Computed values

Calculations on Rb3Cd2SbO6 (space group No. 12) with r²SCAN yield a 4p orbital population per Rb atom (occupied states) of 5.9, an occupied Rb 4p band centre relative to the VBM of -10.30 eV, a 4d orbital population per Cd atom (occupied states) of 10, an occupied Cd 4d band centre relative to the VBM of -6.42 eV, a 5s orbital population per Sb atom (occupied states) of 0.7 and an occupied Sb 5s band centre relative to the VBM of -7.25 eV.
With r2SCAN+rVV10, we obtain for La5Ge2Se2 (space group Cmce) a 4p orbital population per Ge atom (occupied states) of 2.8, a band center ε_4p − EF of occupied Ge states of -1.97 eV, a 4p orbital population per Se atom (occupied states) of 4.4 and a band center ε_4p − EF of occupied Se states of -4.33 eV.
Calculations on Zr2Ir6B (space group No. 123) with r²SCAN yield a 4d orbital population per Zr atom (occupied states) of 2.9, a band center ε_4d − EF of occupied Zr states of -3.56 eV, a 5d orbital population per Ir atom (occupied states) of 7.9, a band center ε_5d − EF of occupied Ir states of -3.51 eV, a 2p orbital population per B atom (occupied states) of 2.6 and a band center ε_2p − EF of occupied B states of -6.21 eV.
With r²SCAN, we obtain for Ag2ZnIn (space group No. 99) a 5p orbital population per In atom (occupied states) of 2.6 and a band center ε_5p − EF of occupied In states of -3.54 eV.
Calculations on avogadrite (KBF4) (space group No. 62) with r²SCAN yield a 3p orbital population per K atom (occupied states) of 6.0, an occupied K 3p band centre relative to the VBM of -8.59 eV, a 2p orbital population per B atom (occupied states) of 0.8, an occupied B 2p band centre relative to the VBM of -3.93 eV, a 2p orbital population per F atom (occupied states) of 5.6 and an occupied F 2p band centre relative to the VBM of -1.71 eV.
With r²SCAN, we obtain for KB5O7(OH)2 (space group No. 14) a 3p orbital population per K atom (occupied states) of 6.0, an occupied K 3p band centre relative to the VBM of -10.57 eV, a 1s orbital population per H atom (occupied states) of 0.4, an occupied H 1s band centre relative to the VBM of -6.53 eV, a 2p orbital population per B atom (occupied states) of 1.1 and an occupied B 2p band centre relative to the VBM of -4.66 eV.
Calculations on RuBr3F (space group P2/c) with r2SCAN+rVV10 yield a 4d orbital population per Ru atom (occupied states) of 6.5, a band center ε_4d − EF of occupied Ru states of -2.90 eV, a 4p orbital population per Br atom (occupied states) of 5.1, a band center ε_4p − EF of occupied Br states of -3.26 eV, a 2p orbital population per F atom (occupied states) of 5.6 and a band center ε_2p − EF of occupied F states of -5.47 eV.
With r2SCAN+rVV10, we obtain for C11H14N4 (space group P-1) a 2p orbital population per C atom (occupied states) of 2.8, an occupied C 2p band centre relative to the VBM of -5.23 eV, a 1s orbital population per H atom (occupied states) of 0.6, an occupied H 1s band centre relative to the VBM of -5.77 eV, a 2p orbital population per N atom (occupied states) of 3.4 and an occupied N 2p band centre relative to the VBM of -4.51 eV.
Calculations on InZr3Te6 (space group P21/m) with r2SCAN+rVV10 yield a 5s orbital population per In atom (occupied states) of 1.8, a band center ε_5s − EF of occupied In states of -3.97 eV, a 5p orbital population per In atom (occupied states) of 1.2, a 4d orbital population per Zr atom (occupied states) of 2.9, a band center ε_4d − EF of occupied Zr states of -2.85 eV and a 5s orbital population per Te atom (occupied states) of 1.8.
With r²SCAN, we obtain for BaMgZn2Ge2 (space group No. 164) a 5p orbital population per Ba atom (occupied states) of 6.0, a band center ε_5p − EF of occupied Ba states of -13.89 eV, a 3d orbital population per Zn atom (occupied states) of 10, a band center ε_3d − EF of occupied Zn states of -7.90 eV, a 4s orbital population per Ge atom (occupied states) of 1.7 and a band center ε_4s − EF of occupied Ge states of -8.64 eV.
Calculations on HfTiIn2 (space group P4/mmm) with r²SCAN yield a 5p orbital population per In atom (occupied states) of 2.4 and a band center ε_5p − EF of occupied In states of -3.25 eV.
Calculations on Hf2Zr (space group No. 139) with r²SCAN yield a 5d orbital population per Hf atom (occupied states) of 3.0, a band center ε_5d − EF of occupied Hf states of -1.52 eV, a 4d orbital population per Zr atom (occupied states) of 3.1 and a band center ε_4d − EF of occupied Zr states of -1.39 eV.